r2SCAN predicts that an IrSi/Si (100) Schottky contact has an areal energy density of the interface of 1.26 J m⁻².

r2SCAN predicts that a Pt$_2$Ge/Si (100) Schottky contact has an areal energy density of the interface of -0.794 J m⁻².

r2SCAN predicts that a Sc$_5$Si$_3$/Si (111) Schottky contact has an areal energy density of the interface of 0.643 J m⁻².

r2SCAN predicts that a Ti$_3$SiC$_2$/InGaAs$_2$ (110) Schottky contact has an areal energy density of the interface of -0.561 J m⁻².

r2SCAN predicts that a TaB$_2$/InGaAs$_2$ (110) Schottky contact has an areal energy density of the interface of 1.38 J m⁻².